Simulation summary

Zr-doped Σ5 (310)[001] symmetric tilt grain boundary of bcc Mo, X_Mo substitutional at the GB, distance to GB plane 1.2 Å, one X atom per 0.78 nm²
functional: r2SCAN meta-GGA
remark: this method missed its lab check
energy of the segregated solute minus that of the solute on a substitutional site in bulk Mo: -0.11 eV